Q: What does r2SCAN give for RaGaSiH (P3m1)?
A: The 1s orbital population per H atom (occupied states) is 1.2 and the centre of gravity of the occupied H 1s states with respect to the top of the valence band is -4.05 eV.

Q: What does r2SCAN give for tetragonal sodium thallium calcium fluoride (NaTlCaF6) (P42nm)?
A: The 6s orbital population per Tl atom (occupied states) is 0.6, the centre of gravity of the occupied Tl 6s states with respect to the top of the valence band is -4.12 eV, the 6p orbital population per Tl atom (occupied states) is 0.5, the centre of gravity of the occupied Tl 6p states with respect to the top of the valence band is -2.04 eV, the 2p orbital population per F atom (occupied states) is 5.7 and the centre of gravity of the occupied F 2p states with respect to the top of the valence band is -1.04 eV.

Q: What does r2SCAN give for Au2AgSn (Fm-3m)?
A: The 5p orbital population per Sn atom (occupied states) is 2.9 and the EF-referenced center of mass of the occupied Sn 5p partial DOS is -3.95 eV.

Q: What does r2SCAN give for CrP2F (Cmcm)?
A: The 3d orbital population per Cr atom (occupied states) is 4.6, the EF-referenced center of mass of the occupied Cr 3d partial DOS is -2.46 eV, the 3p orbital population per P atom (occupied states) is 3.2, the EF-referenced center of mass of the occupied P 3p partial DOS is -4.84 eV, the 2p orbital population per F atom (occupied states) is 5.7 and the EF-referenced center of mass of the occupied F 2p partial DOS is -7.62 eV.

Q: What does r2SCAN give for orthorhombic TaCo5 intermetallic (Cmmm)?
A: The 5d orbital population per Ta atom (occupied states) is 4.2, the EF-referenced center of mass of the occupied Ta 5d partial DOS is -3.50 eV, the 3d orbital population per Co atom (occupied states) is 7.8 and the EF-referenced center of mass of the occupied Co 3d partial DOS is -2.64 eV.

Q: What does r2SCAN+rVV10 give for orthorhombic La4GaNTe (Cmcm)?
A: The 5p orbital population per Te atom (occupied states) is 4.3 and the EF-referenced center of mass of the occupied Te 5p partial DOS is -4.07 eV.

Q: What does r2SCAN give for tetragonal Be2Am2GeO7 (P-421m)?
A: The 6d orbital population per Am atom (occupied states) is 1.1, the centre of gravity of the occupied Am 6d states with respect to the top of the valence band is -4.40 eV, the 5f orbital population per Am atom (occupied states) is 6.2, the centre of gravity of the occupied Am 5f states with respect to the top of the valence band is -0.55 eV, the 4s orbital population per Ge atom (occupied states) is 0.5 and the centre of gravity of the occupied Ge 4s states with respect to the top of the valence band is -9.19 eV.

Q: What does r2SCAN+rVV10 give for trigonal barium cerium uranium sulfide (BaCeUS6) (P-31c)?
A: The 5p orbital population per Ba atom (occupied states) is 6.0, the centre of gravity of the occupied Ba 5p states with respect to the top of the valence band is -12.05 eV, the 5d orbital population per Ce atom (occupied states) is 2.1, the 4f orbital population per Ce atom (occupied states) is 1.0, the centre of gravity of the occupied Ce 4f states with respect to the top of the valence band is -0.72 eV and the 6d orbital population per U atom (occupied states) is 2.9.

Q: What does r2SCAN+U give for TlMnZrF7 (Cmcm)?
A: The 4d orbital population per Zr atom (occupied states) is 1.5, the centre of gravity of the occupied Zr 4d states with respect to the top of the valence band is -4.98 eV, the 2p orbital population per F atom (occupied states) is 5.6 and the centre of gravity of the occupied F 2p states with respect to the top of the valence band is -3.88 eV.

Q: What does r2SCAN+rVV10 give for InAl2Cl8 (C2/m)?
A: The 5s orbital population per In atom (occupied states) is 1.4, the centre of gravity of the occupied In 5s states with respect to the top of the valence band is -3.81 eV, the 5p orbital population per In atom (occupied states) is 1.1, the 3p orbital population per Al atom (occupied states) is 1.5, the 3p orbital population per Cl atom (occupied states) is 5.4 and the centre of gravity of the occupied Cl 3p states with respect to the top of the valence band is -3.76 eV.

Task: estimate the r2SCAN+rVV10 result for triclinic C4H12Cu3N20 (P-1).
Answer: 3d orbital population per Cu atom (occupied states) 9.3, centre of gravity of the occupied Cu 3d states with respect to the top of the valence band -2.48 eV, 2p orbital population per C atom (occupied states) 3.0, centre of gravity of the occupied C 2p states with respect to the top of the valence band -5.71 eV, 2p orbital population per N atom (occupied states) 3.3 and centre of gravity of the occupied N 2p states with respect to the top of the valence band -5.44 eV

Task: estimate the r2SCAN result for ScTaCo2Sb2 (Pmn21).
Answer: 3d orbital population per Sc atom (occupied states) 2.0, centre of gravity of the occupied Sc 3d states with respect to the top of the valence band -1.83 eV, 5d orbital population per Ta atom (occupied states) 4.0, centre of gravity of the occupied Ta 5d states with respect to the top of the valence band -2.48 eV, 3d orbital population per Co atom (occupied states) 8.1 and centre of gravity of the occupied Co 3d states with respect to the top of the valence band -1.54 eV

Q: What does r2SCAN give for BaLaGe2 (Cmcm)?
A: The 5p orbital population per Ba atom (occupied states) is 5.9, the EF-referenced center of mass of the occupied Ba 5p partial DOS is -14.10 eV, the 5d orbital population per La atom (occupied states) is 2.3, the EF-referenced center of mass of the occupied La 5d partial DOS is -2.07 eV, the 4f orbital population per La atom (occupied states) is 0.1 and the EF-referenced center of mass of the occupied La 4f partial DOS is -1.71 eV.

Q: What does r2SCAN give for LaIr2GaGe (P4/nmm)?
A: The 4p orbital population per Ge atom (occupied states) is 2.8 and the EF-referenced center of mass of the occupied Ge 4p partial DOS is -4.15 eV.

Q: What does r2SCAN give for YZr2Ag (P4mm)?
A: The 4d orbital population per Y atom (occupied states) is 2.2, the EF-referenced center of mass of the occupied Y 4d partial DOS is -1.27 eV, the 4d orbital population per Zr atom (occupied states) is 3.1, the EF-referenced center of mass of the occupied Zr 4d partial DOS is -1.37 eV, the 4d orbital population per Ag atom (occupied states) is 9.7 and the EF-referenced center of mass of the occupied Ag 4d partial DOS is -5.33 eV.

Q: What does r2SCAN+rVV10 give for monoclinic rubidium potassium thorium selenide (Rb3KTh2Se6) (C2/m)?
A: The 4p orbital population per Rb atom (occupied states) is 6.0, the centre of gravity of the occupied Rb 4p states with respect to the top of the valence band is -10.49 eV, the 3p orbital population per K atom (occupied states) is 6.0, the centre of gravity of the occupied K 3p states with respect to the top of the valence band is -12.60 eV, the 6d orbital population per Th atom (occupied states) is 2.3 and the 5f orbital population per Th atom (occupied states) is 0.6.

Q: What does r2SCAN give for orthorhombic Ag3Au2Zn3 intermetallic (Pmmm)?
A: The 4d orbital population per Ag atom (occupied states) is 9.9, the EF-referenced center of mass of the occupied Ag 4d partial DOS is -5.16 eV, the 5d orbital population per Au atom (occupied states) is 9.8, the EF-referenced center of mass of the occupied Au 5d partial DOS is -4.95 eV, the 3d orbital population per Zn atom (occupied states) is 10 and the EF-referenced center of mass of the occupied Zn 3d partial DOS is -7.83 eV.

Task: estimate the r2SCAN+rVV10 result for Rb3CaGe2Cl9 (P-3m1).
Answer: 4p orbital population per Rb atom (occupied states) 6.0, centre of gravity of the occupied Rb 4p states with respect to the top of the valence band -10.73 eV, 4s orbital population per Ge atom (occupied states) 1.9, centre of gravity of the occupied Ge 4s states with respect to the top of the valence band -6.19 eV, 4p orbital population per Ge atom (occupied states) 1.5 and 3p orbital population per Cl atom (occupied states) 5.6

Task: estimate the r2SCAN+U result for rhombohedral strontium indium chromium oxide (Sr3InCrO6) (R-3c).
Answer: 2p orbital population per O atom (occupied states) 5.2 and centre of gravity of the occupied O 2p states with respect to the top of the valence band -2.45 eV

Q: What does r2SCAN give for tetragonal MnPt5 intermetallic (P4/mmm)?
A: The 3d orbital population per Mn atom (occupied states) is 5.5, the EF-referenced center of mass of the occupied Mn 3d partial DOS is -3.16 eV, the 5d orbital population per Pt atom (occupied states) is 9.0 and the EF-referenced center of mass of the occupied Pt 5d partial DOS is -3.37 eV.

Q: What does r2SCAN give for hexagonal hafnium indium aluminum carbide (Hf4InAlC2) (P-6m2)?
A: The 3p orbital population per Al atom (occupied states) is 2.2, the EF-referenced center of mass of the occupied Al 3p partial DOS is -2.23 eV, the 2p orbital population per C atom (occupied states) is 3.3 and the EF-referenced center of mass of the occupied C 2p partial DOS is -3.55 eV.

Q: What does r2SCAN+rVV10 give for C23H13NO2 (P21/m)?
A: The 2p orbital population per N atom (occupied states) is 3.5 and the centre of gravity of the occupied N 2p states with respect to the top of the valence band is -3.47 eV.

Task: estimate the r2SCAN result for tetragonal TaVPd intermetallic (P4/nmm).
Answer: 5d orbital population per Ta atom (occupied states) 3.9, EF-referenced center of mass of the occupied Ta 5d partial DOS -2.50 eV, 3d orbital population per V atom (occupied states) 3.9, EF-referenced center of mass of the occupied V 3d partial DOS -1.36 eV, 4d orbital population per Pd atom (occupied states) 9.2 and EF-referenced center of mass of the occupied Pd 4d partial DOS -3.77 eV

Task: estimate the r2SCAN+rVV10 result for rhombohedral La6TeBr8 (R-3).
Answer: 5p orbital population per Te atom (occupied states) 4.2, EF-referenced center of mass of the occupied Te 5p partial DOS -4.20 eV, 4p orbital population per Br atom (occupied states) 5.2 and EF-referenced center of mass of the occupied Br 4p partial DOS -5.52 eV